## 1L-MoS2/NbSe2 interface
r2SCAN+rVV10 with HSE06 band edges results
remark: this method failed a lab check: a barrier's change between two contacts, against spectra
barrier height ΦBn: 1.40 eV
barrier height ΦBp: 0.678 eV

## Fd-3m Bi2Ir2O7(110)/Pm-3m BaZrO3(110) interface
r2SCAN+rVV10 results
shortest distance across the interface: 2.02 Å
dipole potential step across the interface: 0.0759 eV

## Cc Ga2Se3(010) on Amm2 BaTiO3(010)
r2SCAN+rVV10 results
work of separation (WoS): 1.03 J m⁻²
shortest distance across the interface: 2.01 Å
dipole potential step across the interface: 1.35 eV

## R3m NiS(02-21)/I-42d AgAlTe2(101) interface
r2SCAN+rVV10 results
shortest distance across the interface: 2.29 Å
dipole potential step across the interface: 0.297 eV

## F-43m SiC(110)/C2/m Ga2O3(100) heterostructure
r2SCAN+rVV10 with HSE06 band edges results
valence band offset of SiC with respect to Ga2O3: 3.04 eV
conduction band offset of SiC with respect to Ga2O3: 1.10 eV
measured: the interface of SiC with Ga2O3 (amorphous): valence band offset 2.8 eV (SiC's edge is the higher, amorphous Ga2O3 with 6H-SiC, by PVD, XPS Kraut method), conduction band offset 0.89 eV (SiC's edge is the higher, amorphous Ga2O3 with 6H-SiC, by PVD, XPS Kraut method)

## Ti3Be/ZrO2 interface
r2SCAN with HSE06 band edges results
remark: a learned potential made the glass; doubtful
barrier height ΦBp: 4.14 eV

## Hf5Te4 in I4/m
r2SCAN+rVV10 results
DFT (r2SCAN+rVV10) work of adhesion to the zinc (0001) surface: 0.98 J m⁻²
excess energy per unit area of the interface with zinc (0001) at the r²SCAN+rVV10 level: 0.36 J m⁻²
adhesion-to-cohesion ratio for contact with zinc (0001) at the r²SCAN-rVV10 level: 0.819

## P21/c MoO2(10-1)/Fdd2 Sr3P4(010) interface
r2SCAN+rVV10 results
remark: this method failed a lab check: work of separation
work of separation (WoS): 1.30 J m⁻²

## monolayer InOCl stacked on monolayer PtTe2
r2SCAN+rVV10 with HSE06 band edges results
conduction band offset of InOCl with respect to PtTe2: -0.421 eV

## 1L-Bi2Se3/Ni(111) interface
r2SCAN+rVV10 results
unrelaxed work of separation W_sep: 1.39 J m⁻²
sheet-to-surface distance: 2.02 Å
work function Φ of the contact: 5.10 eV
E_vac(with sheet) − E_vac(without sheet): -0.376 eV

## Im-3m Nb(110) on Cmcm BaZnOS(010)
r2SCAN+rVV10 with HSE06 band edges results
remark: this method failed a lab check: a barrier's change between two metals on one substrate
barrier height ΦBn: 0.500 eV
barrier height ΦBp: 2.88 eV

## Cm InGa3N4(010) [wurtzite (11-20)]/Fm-3m CsF(110) heterostructure
r2SCAN+rVV10 with HSE06 band edges results
valence band offset of InGa3N4 with respect to CsF: 3.87 eV
conduction band offset of InGa3N4 with respect to CsF: -1.29 eV

## I4/mmm MoSi2(001)/P-3m1 BaMg2As2(0001) interface, coincidence cell 2
r2SCAN+rVV10 results
shortest distance across the interface: 2.50 Å
dipole potential step across the interface: 1.32 eV

## Fm-3m Yb(110)/F-43m TbNiSb(110) interface
r2SCAN+rVV10 results
remark: this method failed a lab check: work of separation
work of separation (WoS): 1.78 J m⁻²

## R-3c AlF3(0001)/C2/c SnNb2O6(001) heterostructure
r2SCAN+rVV10 with HSE06 band edges results
valence band offset of AlF3 with respect to SnNb2O6: -4.95 eV
conduction band offset of AlF3 with respect to SnNb2O6: 3.31 eV

## LaYO3 deposited on 4H-SiC
r2SCAN with hybrid band edges results
remark: a learned potential made the glass; this method failed a lab check: barrier for electrons
conduction band offset of LaYO3 with respect to 4H-SiC: -0.0420 eV

## Fm-3m Pb(111) on Fm-3m HfO2(111)
r2SCAN+rVV10 results
shortest distance across the interface: 3.00 Å
dipole potential step across the interface: 0.227 eV

## Im-3 IrP3(110)/I-42d CuInSe2(110) interface
r2SCAN+rVV10 results
work of separation (WoS): 1.48 J m⁻²
shortest distance across the interface: 2.27 Å
dipole potential step across the interface: -0.203 eV

## P42/mnm MgF2(110)/P63/mmc MoTe2(0001) heterostructure, coincidence cell 2
r2SCAN+rVV10 with HSE06 band edges results
valence band offset of MgF2 with respect to MoTe2: -6.35 eV
conduction band offset of MgF2 with respect to MoTe2: 2.07 eV

## Im-3m Nb(110)/P-4m2 AlGaAs2(100) [zincblende (110)]
r2SCAN+rVV10 with HSE06 band edges results
remark: this method failed a lab check: a barrier's change between two metals on one substrate
barrier height ΦBn: 0.610 eV
barrier height ΦBp: 1.14 eV

## CaI2 on Bi2Te2S
r2SCAN+rVV10 results
Eb: 9.79 meV/Å^2
separation between the two sheets: 3.81 Å
interlayer dipole step: -0.0774 eV

## Pm-3m ScPd3(100)/Pnma CaSnO3(010) interface
r2SCAN+rVV10 results
shortest distance across the interface: 2.02 Å
dipole potential step across the interface: 0.243 eV

## interface of LaInO3 with LaScO3, pseudomorphic on SrSnO3(001)
a dielectric-dependent hybrid with spin–orbit coupling results
remark: this method failed a lab check: barrier for electrons
conduction band offset of LaScO3 with respect to LaInO3: 1.08 eV

## P63/mmc WS2(0001) on Fm-3m NaF(100)
r2SCAN+rVV10 with HSE06 band edges results
valence band offset of WS2 with respect to NaF: 3.10 eV
conduction band offset of WS2 with respect to NaF: -4.23 eV

## Fm-3m TiC(100) on Im-3m Mo(100)
r2SCAN+rVV10 results
work of separation (WoS): 5.41 J m⁻²
shortest distance across the interface: 2.05 Å
contact potential Vc: 0.713 eV

## Fm-3m Th(100)/P63/mmc Na3As(0001) interface
r2SCAN+rVV10 results
shortest distance across the interface: 3.10 Å
dipole potential step across the interface: 1.72 eV

## Fm-3m Al(100) on I4/mmm KrF2(112)
r2SCAN+rVV10 results
remark: this method failed a lab check: work of separation
work of separation (WoS): 8.62 J m⁻²

## Pm-3m AuZn(100)/P63/mmc BaAgP(10-10), coincidence cell 2
r2SCAN+rVV10 with HSE06 band edges results
remark: this method failed a lab check: a barrier's change between two metals on one substrate
barrier height ΦBn: 0.461 eV
barrier height ΦBp: 0.274 eV

## Au dissolved in Al at 750 K
r2SCAN results
grain-boundary segregation free energy ΔG_seg: -0.472 eV
E_seg,min: -0.527 eV
volume misfit of the solute atom: 0.616 Å³

## P63/mmc BaNiO3(10-10)/P3121 GeO2(10-10) interface
r2SCAN+rVV10 results
shortest distance across the interface: 1.87 Å
dipole potential step across the interface: -3.51 eV

## P63/mmc MoSe2(0001)/Pbca PdSe2(001) interface
r2SCAN+rVV10 results
work of separation (WoS): 0.347 J m⁻²
shortest distance across the interface: 3.36 Å
dipole potential step across the interface: 0.0168 eV

## R-3m RbHoS2(0001)/F-43m InP(111)A heterostructure, coincidence cell 3
r2SCAN+rVV10 with HSE06 band edges results
remark: 4f levels left out
valence band offset of RbHoS2 with respect to InP: 0.853 eV
conduction band offset of RbHoS2 with respect to InP: 2.63 eV